## ordered AlP₀.₅As₀.₅ in P3m1, +2.4% biaxial strain in the (0001) plane
GFN1-xTB (tight binding) results
energy relative to the unstrained cell: 10.88 meV/atom
mean in-plane stress, positive in tension: 3.217 GPa

## fcc Ag, +3% shear strain between [001] and [110]
MACE-MPA-0 (machine-learned potential) results
energy relative to the unstrained cell: 2.072 meV/atom
shear stress: 1.228 GPa

## Pt₂Al₃ in P3̄m1, -1.5% biaxial strain in the (0001) plane
DFT (PBEsol) results
energy relative to the unstrained cell: 6.789 meV/atom
mean in-plane stress, positive in tension: -4.422 GPa

## LaSF in P4/nmm, +3% biaxial strain in the (001) plane, other dimensions held
DFT (PBEsol) results
energy relative to the unstrained cell: 21.30 meV/atom
mean in-plane stress, positive in tension: 6.038 GPa

## SiC in P3m1, +2% uniaxial strain along [1-100], other dimensions held
PET-OMAD-S (machine-learned potential) results
energy relative to the unstrained cell: 6.054 meV/atom
uniaxial stress, positive in tension: 8.763 GPa

## zinc-blende GaAs, -1.5% uniaxial strain along [001]
GFN1-xTB (tight binding) results
energy relative to the unstrained cell: 0.859 meV/atom
uniaxial stress, positive in tension: -0.774 GPa

## Cs₂TiCl₆ in Fm3̄m, +0.8% biaxial strain in the (001) plane
DFT (PBE) results
energy relative to the unstrained cell: 0.179 meV/atom
mean in-plane stress, positive in tension: 0.103 GPa

## LaAuGe in P63mc, +1.5% biaxial strain in the (0001) plane
DFT (LDA) results
energy relative to the unstrained cell: 4.699 meV/atom
mean in-plane stress, positive in tension: 2.341 GPa

## fluorite-type PtAl₂ in Fm3̄m, +4.5% biaxial strain in the (110) plane, other dimensions held
DFT (r2SCAN) results
remark: doubtful
energy relative to the unstrained cell: 60.64 meV/atom

## zinc-blende ZnS in F4̄3m, -3% biaxial strain in the (001) plane, other dimensions held
DFT (PBEsol) results
energy relative to the unstrained cell: 22.77 meV/atom

## rock-salt LiCl, +3% biaxial strain in the (110) plane
DFT (r2SCAN) results
remark: doubtful
energy relative to the unstrained cell: 7.376 meV/atom

## BN in F-43m, +3.6% uniaxial strain along [001], other dimensions held
DFT (PBEsol) results
energy relative to the unstrained cell: 18.14 meV/atom
uniaxial stress, positive in tension: 27.39 GPa

## ordered Sn₀.₂₅Si₀.₇₅ in P4̄m2, +1.5% biaxial strain in the (001) plane, other dimensions held
DFT (PBEsol) results
energy relative to the unstrained cell: 5.407 meV/atom
mean in-plane stress, positive in tension: 2.510 GPa

## wurtzite GaN, -2.25% biaxial strain in the (0001) plane, other dimensions held
GFN1-xTB (tight binding) results
energy relative to the unstrained cell: 10.33 meV/atom
mean in-plane stress, positive in tension: -5.968 GPa

## tetragonal CaC₂, -3% uniaxial strain along [110]
PW91 results
energy relative to the unstrained cell: 5.100 meV/atom
uniaxial stress, positive in tension: -3.389 GPa

## AlBN₂ in R3m, +3% biaxial strain in the (0001) plane
PET-OMat-S (machine-learned potential) results
energy relative to the unstrained cell: 24.62 meV/atom
mean in-plane stress, positive in tension: 15.05 GPa

## γ-MoC in P-6m2, -0.75% uniaxial strain along [11-20]
PET-OMat-S (machine-learned potential) results
energy relative to the unstrained cell: 1.133 meV/atom
uniaxial stress, positive in tension: -4.421 GPa

## cubic BAs, +0.8% biaxial strain in the (111) plane
PET-OMat-S (machine-learned potential) results
energy relative to the unstrained cell: 1.755 meV/atom
mean in-plane stress, positive in tension: 2.542 GPa

## AlB2-type ZrB₂, -2.4% biaxial strain in the (11-20) plane
PET-OMat-S (machine-learned potential) results
energy relative to the unstrained cell: 22.51 meV/atom
mean in-plane stress, positive in tension: -15.27 GPa

## Ti₂Ga in P6₃/mmc, -1.5% biaxial strain in the (0001) plane
MACE-MPA-0 (machine-learned potential) results
energy relative to the unstrained cell: 7.770 meV/atom
mean in-plane stress, positive in tension: -5.267 GPa

## InGaN2 in R-3m, -3% biaxial strain in the (0001) plane
GFN1-xTB (tight binding) results
energy relative to the unstrained cell: 15.44 meV/atom
mean in-plane stress, positive in tension: -6.844 GPa

## GaBAs₂ in P4̄m2, +2% biaxial strain in the (001) plane, other dimensions held
PET-MAD-S 1.6 (machine-learned potential) results
energy relative to the unstrained cell: 9.406 meV/atom
mean in-plane stress, positive in tension: 4.009 GPa

## B2 RuAl, +0.8% uniaxial strain along [110]
SevenNet-l3i5 (machine-learned potential) results
energy relative to the unstrained cell: 0.420 meV/atom
uniaxial stress, positive in tension: 1.230 GPa

## KO₃Br in R3m, +3.6% biaxial strain in the (0001) plane, other dimensions held
DFT (r2SCAN) results
energy relative to the unstrained cell: 6.686 meV/atom
mean in-plane stress, positive in tension: 1.898 GPa